DFT results

1. Bi4InMg5 (01-14) [P-3m1]: r2SCAN+rVV10 surface energy 0.5 J m-2
2. TiTcGe [P-62m], (11-21) surface: r²SCAN surface energy 2.2 J m-2